Calculations on Cs2HgGeTe4 (#121) with r2SCAN+rVV10 yield an electric field gradient V_zz at Cs of 8.92 ×10²¹ V/m², a quadrupole asymmetry parameter for cesium of 0.49, a Cs quadrupolar coupling magnitude of 0.739 MHz, a highest NQR transition frequency for Cs of 0.154 MHz, an electric field gradient V_zz at Ge of -1.59 ×10²¹ V/m² and a quadrupole asymmetry parameter for germanium of 0.00.
With r2SCAN+rVV10, we obtain for ordered Ba0.5Ca0.5RhGe (#99) an electric field gradient V_zz at Ba of -11.1 ×10²¹ V/m², a quadrupole asymmetry parameter for barium of 0.00, a Ba quadrupolar coupling magnitude of 63.5 MHz, a highest NQR transition frequency for Ba of 31.7 MHz, an electric field gradient V_zz at Ca of -0.72 ×10²¹ V/m² and a quadrupole asymmetry parameter for calcium of 0.00.
Calculations on CdNiSnO4 (#74) with r2SCAN+U yield an electric field gradient V_zz at Cd of -2.66 ×10²¹ V/m², a quadrupole asymmetry parameter for cadmium of 0.69, an electric field gradient V_zz at Ni of 3.39 ×10²¹ V/m², a quadrupole asymmetry parameter for nickel of 0.08, a Ni quadrupolar coupling magnitude of 13.3 MHz and a highest NQR transition frequency for Ni of 6.64 MHz.
Calculations on Mg3Ag (#194) with r2SCAN meta-GGA yield an electric field gradient V_zz at Mg of 0.16 ×10²¹ V/m², a quadrupole asymmetry parameter for magnesium of 0.14, a Mg quadrupolar coupling magnitude of 0.768 MHz, a highest NQR transition frequency for Mg of 0.230 MHz, an electric field gradient V_zz at Ag of -1.04 ×10²¹ V/m² and a quadrupole asymmetry parameter for silver of 0.00.
With r2SCAN meta-GGA, we obtain for LaCu2Al4Si (#25) an electric field gradient V_zz at La of 9.50 ×10²¹ V/m², a quadrupole asymmetry parameter for lanthanum of 0.40, a La quadrupolar coupling magnitude of 47.3 MHz, a highest NQR transition frequency for La of 9.98 MHz, an electric field gradient V_zz at Si of -1.40 ×10²¹ V/m² and a quadrupole asymmetry parameter for silicon of 0.78.
Calculations on CaLuAuTe3 (#11) with r2SCAN+rVV10 yield an electric field gradient V_zz at Ca of -1.16 ×10²¹ V/m², a quadrupole asymmetry parameter for calcium of 0.72, a Ca quadrupolar coupling magnitude of 1.15 MHz, a highest NQR transition frequency for Ca of 0.233 MHz, an electric field gradient V_zz at Lu of 4.08 ×10²¹ V/m² and a quadrupole asymmetry parameter for lutetium of 0.94.
With r2SCAN meta-GGA, we obtain for lead-tin yellow type I (Pb2SnO4) (#135) an electric field gradient V_zz at Pb of -34.5 ×10²¹ V/m², a quadrupole asymmetry parameter for lead of 0.42, an electric field gradient V_zz at Sn of 7.14 ×10²¹ V/m² and a quadrupole asymmetry parameter for tin of 0.35.
With r2SCAN meta-GGA, we obtain for Ba2CaWN4 (Fddd) an electric field gradient V_zz at Ca of 3.10 ×10²¹ V/m², a quadrupole asymmetry parameter for calcium of 0.75, a Ca quadrupolar coupling magnitude of 3.06 MHz, a highest NQR transition frequency for Ca of 0.616 MHz, an electric field gradient V_zz at W of -5.91 ×10²¹ V/m² and a quadrupole asymmetry parameter for tungsten of 0.57.
Calculations on K3Y(BO3)2 (#58) with r2SCAN meta-GGA yield an electric field gradient V_zz at Y of 1.09 ×10²¹ V/m², a quadrupole asymmetry parameter for yttrium of 0.32, an electric field gradient V_zz at B of 2.63 ×10²¹ V/m², a quadrupole asymmetry parameter for boron of 0.01, a B quadrupolar coupling magnitude of 2.58 MHz and a highest NQR transition frequency for B of 1.29 MHz.
With r2SCAN meta-GGA, we obtain for La3Fe4Ga4 (#217) an electric field gradient V_zz at La of -19.0 ×10²¹ V/m², a quadrupole asymmetry parameter for lanthanum of 0.11, a La quadrupolar coupling magnitude of 94.8 MHz, a highest NQR transition frequency for La of 20.3 MHz, an electric field gradient V_zz at Fe of -4.40 ×10²¹ V/m² and a quadrupole asymmetry parameter for iron of 0.63.
With r2SCAN+rVV10, we obtain for LiBa4Pa3S12 (Im-3m) an electric field gradient V_zz at Li of 0.00 ×10²¹ V/m², an electric field gradient V_zz at Ba of -2.16 ×10²¹ V/m², a quadrupole asymmetry parameter for barium of 0.00, a Ba quadrupolar coupling magnitude of 12.3 MHz, a highest NQR transition frequency for Ba of 6.15 MHz and an electric field gradient V_zz at Pa of -12.0 ×10²¹ V/m².
Calculations on Ba5Ga3Al2Sn (#187) with r2SCAN meta-GGA yield an electric field gradient V_zz at Ga of 1.02 ×10²¹ V/m², a quadrupole asymmetry parameter for gallium of 0.82, a Ga quadrupolar coupling magnitude of 4.21 MHz, a highest NQR transition frequency for Ga of 2.33 MHz, an electric field gradient V_zz at Al of 0.88 ×10²¹ V/m² and a quadrupole asymmetry parameter for aluminum of 0.00.
With r2SCAN meta-GGA, we obtain for Ga2SeS2 (#9) an electric field gradient V_zz at Se of -18.0 ×10²¹ V/m² and a quadrupole asymmetry parameter for selenium of 0.23.
With r2SCAN+U, we obtain for Cu3Co4ZrO12 (#71) an electric field gradient V_zz at Co of -4.39 ×10²¹ V/m², a quadrupole asymmetry parameter for cobalt of 0.32, a Co quadrupolar coupling magnitude of 44.5 MHz, a highest NQR transition frequency for Co of 9.45 MHz, an electric field gradient V_zz at Zr of -4.85 ×10²¹ V/m² and a quadrupole asymmetry parameter for zirconium of 0.16.
With r2SCAN meta-GGA, we obtain for Cu5Au2Al2 (C2/m) an electric field gradient V_zz at Al of 2.02 ×10²¹ V/m², a quadrupole asymmetry parameter for aluminum of 0.56, an Al quadrupolar coupling magnitude of 7.14 MHz and a highest NQR transition frequency for Al of 2.03 MHz.
Calculations on CsSnBrF2 (Cm) with r2SCAN+rVV10 yield an electric field gradient V_zz at Br of 13.9 ×10²¹ V/m², a quadrupole asymmetry parameter for bromine of 0.16, a Br quadrupolar coupling magnitude of 104 MHz, a highest NQR transition frequency for Br of 52.2 MHz, an electric field gradient V_zz at F of 7.83 ×10²¹ V/m² and a quadrupole asymmetry parameter for fluorine of 0.34.
With r2SCAN+U, we obtain for NaCuCo2F8 (#65) an electric field gradient V_zz at Na of 1.05 ×10²¹ V/m², a quadrupole asymmetry parameter for sodium of 0.43, a Na quadrupolar coupling magnitude of 2.64 MHz, a highest NQR transition frequency for Na of 1.36 MHz, an electric field gradient V_zz at Cu of -6.29 ×10²¹ V/m² and a quadrupole asymmetry parameter for copper of 0.29.
With r2SCAN+U+rVV10, we obtain for CsYCrCl6 (#5) an electric field gradient V_zz at Cs of -5.71 ×10²¹ V/m², a quadrupole asymmetry parameter for cesium of 0.05, a Cs quadrupolar coupling magnitude of 0.474 MHz, a highest NQR transition frequency for Cs of 0.102 MHz, an electric field gradient V_zz at Y of -3.23 ×10²¹ V/m² and a quadrupole asymmetry parameter for yttrium of 0.44.
Calculations on Ti2CoRh (P4/mmm) with r2SCAN meta-GGA yield an electric field gradient V_zz at Ti of 0.23 ×10²¹ V/m², a quadrupole asymmetry parameter for titanium of 0.93, a Ti quadrupolar coupling magnitude of 1.39 MHz, a highest NQR transition frequency for Ti of 0.270 MHz, an electric field gradient V_zz at Co of -2.07 ×10²¹ V/m² and a quadrupole asymmetry parameter for cobalt of 0.00.
With r2SCAN+U, we obtain for Ag3CuPd3O8 (C2/m) an electric field gradient V_zz at Cu of 19.0 ×10²¹ V/m², a quadrupole asymmetry parameter for copper of 0.17, a Cu quadrupolar coupling magnitude of 101 MHz and a highest NQR transition frequency for Cu of 50.9 MHz.
With r2SCAN meta-GGA, we obtain for ZnSnF6 (R-3) an electric field gradient V_zz at F of 13.8 ×10²¹ V/m² and a quadrupole asymmetry parameter for fluorine of 0.21.
Calculations on Gd2(CN2)3 (#167) with r2SCAN meta-GGA yield an electric field gradient V_zz at Gd of -0.69 ×10²¹ V/m², a quadrupole asymmetry parameter for gadolinium of 0.00, a Gd quadrupolar coupling magnitude of 21.1 MHz, a highest NQR transition frequency for Gd of 10.5 MHz, an electric field gradient V_zz at C of -4.15 ×10²¹ V/m² and a quadrupole asymmetry parameter for carbon of 0.11.
With r2SCAN meta-GGA, we obtain for Zr6RhAs2 (#189) an electric field gradient V_zz at Rh of 19.0 ×10²¹ V/m², a quadrupole asymmetry parameter for rhodium of 0.00, an electric field gradient V_zz at As of -1.01 ×10²¹ V/m², a quadrupole asymmetry parameter for arsenic of 0.00, an As quadrupolar coupling magnitude of 7.57 MHz and a highest NQR transition frequency for As of 3.79 MHz.
Calculations on MgWB4 (Immm) with r2SCAN meta-GGA yield an electric field gradient V_zz at Mg of 0.65 ×10²¹ V/m², a quadrupole asymmetry parameter for magnesium of 0.88, a Mg quadrupolar coupling magnitude of 3.15 MHz, a highest NQR transition frequency for Mg of 0.849 MHz, an electric field gradient V_zz at W of 6.35 ×10²¹ V/m² and a quadrupole asymmetry parameter for tungsten of 0.87.